Calculated properties

Compound & Symmetry & Case & Theory & Remark & Result \\
\hline
amorphous GeSe network & - & reaction Ge-Se + CH3OH → Ge-OCH3 + H-Se of one molecule with one Ge-Se bond, at one 2.58 Å bond picked as typical, with the attacked Ge bonded to 2 Se and 1 Ge, and the leaving Se to 3 Ge at angles of 92° and 93° to the bond & PBE0-D3(BJ) on r2SCAN+rVV10 geometries & not checked against measurements; a learned potential made the glass; includes a lasting rearrangement of the glass & energy of the unreacted molecule adjacent to the bond vs. the isolated molecule and guest-free glass 0.00 eV \\
amorphous InZnO_x (In/Zn = 1/1) & - & H atom (neighbours Zn at 1.73 Å (which has 3 O), Zn at 1.77 Å (3 O); nearest O at 2.54 and 2.66 Å) at an O vacancy holding one H (charge -1; as H on metal; the missing O was bonded to 1 In and 2 Zn; nearest metals Zn at 1.7 Å, In at 1.9 Å, Zn at 2.0 Å, Zn at 3.1 Å and Zn at 3.4 Å) & LAK on r2SCAN geometries & such values missed their lab check, which had only other elements; a learned potential made the glass; it may ionize in a larger cell; metals trap two of the electrons, and in HSE06 such forms are almost never as stable as charge +1 & electric quadrupole coupling constant C_Q of the ²H nucleus 0.047 MHz; ηQ 0.39 \\
cubic rocksalt (B1) GaN with magnesium and tin substituting 4.17% and 4.17% of the cations, respectively & - & zero stress, one Ga44Mg2Sn2N48 special quasirandom structure (SQS) & DFT (LDA) & not checked against measurements & cell parameter a 4.205 angstrom \\
Nb4N3 (niobium nitride) & I4/mmm, #139 & Au impurity, chemical potentials bounded by the elemental phases or spontaneous vacancy formation, competing compounds not considered & optB86b-vdW on r2SCAN geometries & not checked against measurements & equilibrium interstitial diffusion activation energy Q in the Nb-rich limit, measured from its lowest-energy site 4.81 eV; equilibrium interstitial diffusion activation energy Q in the N-rich limit, measured from its lowest-energy site 6.82 eV \\
gallium mononitride (GaN) & - & Ge_Ga-Li_Ga associate, charge +1, spin 1, about C1 symmetry, nucleus: Ga with 4 N at 1.93 to 1.95 Å, 3.88 Å from the atom with the most spin & hybrid DFT (HSE06) & the isotropic part lacks core polarization & gallium-69 contact hyperfine constant -54.5 MHz; anisotropic part (A∥ − a_iso)/2 of the ⁶⁹Ga hyperfine interaction 1.11 MHz \\
hafnium zirconate (HfZrO4) & Pc, #7 & Y_Hf-Y_Zr associate, polar orthorhombic phase, Hf and Zr in alternate (001) planes, charge -1, spin 1/2, about C1 symmetry, nucleus: O with 1 Hf at 2.06 Å, 1 Zr at 2.11 Å and 2 Y at 2.20 to 2.98 Å, 2.66 Å from the atom with the most spin & r2SCAN on HSE06 geometries & this charge is never the stable one; in a test radical the isotropic part was over 25% off the all-electron value & ¹⁷O isotropic hyperfine coupling constant -13.5 MHz; ¹⁷O dipolar hyperfine coupling T (A∥ = a_iso + 2T) -12.4 MHz \\
amorphous InZnO_x (In/Zn = 1/5) & - & O atom (bonded to 2 In and 1 Zn; 3.88 Å from the defect) at interstitial H (charge -1; as H on metal; nearest metals Zn at 1.7 Å, Zn at 1.7 Å, Zn at 2.9 Å, Zn at 3.1 Å and Zn at 3.2 Å) & LAK on r2SCAN geometries & such values missed their lab check; a learned potential made the glass; usually not the lowest form at this charge & ¹⁷O quadrupole coupling constant (C_Q) 4.09 MHz \\
Au & Fm-3m & free-standing 0.71 nm thick (111) film, 3 atomic layers, with 6.8 O atoms/nm² adsorbed in an ordered layer on the top face & DFT (r2SCAN) & not checked against measurements; partly reconstructed from the ideal cut; the adsorbed layer is unstable against desorbing as molecules & E_ads per O atom (vs. ½ O2, negative = exothermic, ZPE excluded) 0.16 eV \\
monoclinic zirconium(IV) oxide & - & F_O-Nb_Zr associate, lowest-energy configuration for each charge state & hybrid DFT (HSE06) & the supercell may bias an open shell's anisotropy; not checked against measurements & (+1/0) charge transition level above the VBM at -1.5% hydrostatic volume change 4.191 eV; (+1/0) charge transition level above the VBM at +1.5% hydrostatic volume change 4.085 eV; (+1/0) charge transition level above the VBM at -2% biaxial strain in the (001) plane 4.252 eV; (+1/0) charge transition level above the VBM at +2% biaxial strain in the (001) plane 4.049 eV; CTL (+1/0) referenced to the valence band edge at -1% strain, uniaxial loading along [100] 4.173 eV; CTL (+1/0) referenced to the valence band edge at +1% strain, uniaxial loading along [100] 4.084 eV \\
Na on Ti's site in amorphous Ru50Ti50 & - & mean over sites & PBEsol on r2SCAN geometries & not checked against measurements; a learned potential made the glass; other atoms move most in some hops; some hops don't start from their lowest state; only 1 site gave a value; sites were chosen for an easy hop of the host's atom & jump barrier into an adjacent titanium vacancy 0.07 eV \\
the gas-phase ligand exchange MoO2F2 + SiH(CH3)3 → MoH(O)2F + SiF(CH3)3 & - & - & ωB97X-D3(BJ) & - & entropy of the singlet transition state relative to the separated reactants at 298 K and 1 bar -167.1 J/(mol K); ZPE contribution to ΔH‡ relative to the separated reactants on the singlet surface 3.7 kJ mol⁻¹ \\
amorphous In-Ga-Zn oxide (In:Ga:Zn = 3:1:1) & - & O atom (bonded to 3 In; 2.94 Å from the defect) at an O vacancy with one H 3.9 Å away (charge +1; as H on metal; the missing O was bonded to 1 In and 3 Zn; the metals nearest to the vacant site are Zn at 2.0 Å, Zn at 2.1 Å, Zn at 2.4 Å, In at 2.5 Å and In at 3.0 Å) & DFT (r2SCAN) & not checked against measurements; a learned potential made the glass; without the cell's charged background, about 0.2 eV higher per unit of positive charge; with the core hole its sign may differ & O 1s BE shift (initial state only) vs. mean O BE of the defect-free film -0.37 eV; ΔEB(O 1s, initial state) with respect to the same site in the defect-free cell -0.10 eV \\
the intermediate in the aqueous cleavage of the Si-H bond of Si(SiH3)3-H (a cluster model of silicon) by OH⁻ & - & no further explicit waters, etchant at 1 mol/L, associative path; at this point: adduct & ωB97M-V/SMD//B3LYP-D4 & - & Wiberg bond index of the Si–H bond to the leaving group 0.89; net atomic charge of the silicon centre from intrinsic atomic orbitals 0.55 e; partial charge on the leaving hydrogen from intrinsic atomic orbital analysis -0.16 e; Wiberg bond index (WBI) for the new Si-O bond 0.54 \\
the reaction N2H4* → 2 NH2* on Rh(211) precovered with 2.8 CH2CHCH2 per nm² & - & 1.07 nm² cell & harmonic transition-state theory on optB88-vdW//rev-vdW-DF2 & the same calculation in rev-vdW-DF2 missed its lab check on clean surfaces' barriers & log10(kf/s⁻¹) at 200 °C 9.8; log10(kf/s⁻¹) at 300 °C 10.4; log10(kf/s⁻¹) at 400 °C 10.9; log10 of the reverse rate coefficient in s⁻¹ per surface site at 300 °C, for unit coverages of the reacting species -5.2 \\
aluminium nitride (AlN) & - & point defect Ni_Al, charge +1, spin 1, about C3v symmetry, nucleus: Al with 4 N at 1.88 to 1.90 Å, 3.14 Å from the atom with the most spin, mean of 6 alike & DD-PBE0 on HSE06 geometries & may be spin-contaminated & net spin within the atom's Voronoi cell 0.008 electrons \\
zinc-blende GaSb & F-43m & Sn on Sb's site, charge -1, no free-carrier scattering & r2SCAN + T-matrix and Boltzmann transport & this method missed its lab check on dopants that give free carriers; the defect's scattering is probably a little low & lattice thermal conductivity at 300 K for a defect concentration of 1 × 10¹⁷ cm⁻³ 36.2 W/(m K); κL at 300 K with 1 × 10¹⁸ defects/cm³ 36.2 W/(m K); lattice thermal conductivity κl (300 K, 1e19 defects/cm³) 35.8 W/(m K); phononic thermal conductivity at 300 K with 1 × 10²⁰ defects per cubic centimeter 32.6 W/(m K); lattice thermal conductivity (LTC) with 1 × 10^21 defects/cm^3 at T = 300 K 22.1 W/(m K) \\
isolated H adatom on V(110) & - & - & RPBE & the same calculation in r2SCAN+rVV10 missed its lab check on barriers; the slab's magnetism may be an artefact & lowest hopping diffusion barrier 0.266 eV \\
ferroelectric orthorhombic ZrO2 (space group Pca21) with 6.25% of the anion sites occupied by Se & - & Zr32O60Se4 cell at zero stress, coherent polarization reversal along the Pbcm pathway, O ions moving across the cation planes & DFT-PBEsol & the same calculation in r2SCAN+rVV10 missed its lab check; real films switch at far lower fields & theoretical intrinsic coercivity from the steepest slope of the polarization-reversal path, forward 11.3 MV/cm; backward intrinsic coercive field (maximum-slope estimate from the switching path) 11.4 MV/cm \\
freestanding (101)-oriented tetragonal HfO2 (P42/nmc) thin film with a thickness of 6 cation layers & - & indexed on a 3.6 × 3.6 × 5.2 Å cell, with 2 H2O taken up on each face, doped with 2 Al for Hf and 1 O vacancy per 45 Å² cell, dopants in the outermost cation layer at the face with the lower vacuum level before doping & r2SCAN+rVV10 & not checked against measurements; includes the doped film's leaving its phase; sensitive to the arrangement of H & mean doping-induced bond-vector change in cation layer 1 from the face with the higher pre-doping vacuum level 0.08 angstrom; mean doping-induced bond-vector change in cation layer 2 from the face with the higher pre-doping vacuum level 0.19 angstrom; mean doping-induced bond-vector change in cation layer 3 from the face with the higher pre-doping vacuum level 0.36 angstrom; mean doping-induced bond-vector change in cation layer 4 from the face with the higher pre-doping vacuum level 0.48 angstrom; mean doping-induced bond-vector change in cation layer 5 from the face with the higher pre-doping vacuum level 0.55 angstrom; mean doping-induced bond-vector change in cation layer 6 from the face with the higher pre-doping vacuum level 1.01 angstrom \\
B-diniobium pentoxide & - & point defect Co_i & hybrid DFT (HSE06) & a lower state may be missing; less sure for a partly filled d or f shell; an unsure finite-size correction; the carriers may be the host's own; a charge may not be stable; the host's gap is unsure; this method missed its lab check & (+7/+4) transition level above the valence band 0.33 eV; (+7/+4) transition level below the conduction band 3.75 eV \\
V_O near the nitrided SiO2/polar-face 4H-SiC interface & - & 5.6 Å into the amorphous SiO2 from interface 1, the Si face, (0001), of 4H-SiC against nitrided SiO2, total charge 0, reaction: Si-Si + HF → Si-F + H-Si & RPBE + transition-state theory with a kT/h prefactor & one path at one site in one model; may include a change elsewhere in the stack; more than one step, with one saddle converged; not checked against measurements & log10 kr (s⁻¹, ZPE-corrected, T = 125 °C) -33.5; log10 kr (s⁻¹, ZPE-corrected, T = 400 °C) -14.3 \\
gaseous SrMe2 & - & name: dimethylstrontium & G0W0@ωB97X-D3(BJ)//ωB97X-D3(BJ) & - & ionization energy of occupied level 1, counted from the highest, degenerate levels grouped 7.1 eV \\
elemental tin (Sn) & I41/amd, #141 & β-tin type, [001] shear on (010), remaining stresses relaxed to zero & DFT (r2SCAN) & so low a stress is rough, and there may be a later peak & shear force per unit deformed area at 7.9% shear strain 1.42 GPa; shear force per unit deformed area at 8.8% shear strain 1.03 GPa; shear force per unit deformed area at 10.5% shear strain 0.95 GPa \\
beta-Si3N4 & P63/m & Ge on Si's site next to O on N's site, in its lowest form at each charge & DD-r2SCAN & not checked against measurements & (+1/-1) transition level above the valence band 3.58 eV; pressure coefficient of ε(+1/-1) − EV 4 meV/GPa; pressure coefficient of EC − ε(+1/-1) 10 meV/GPa \\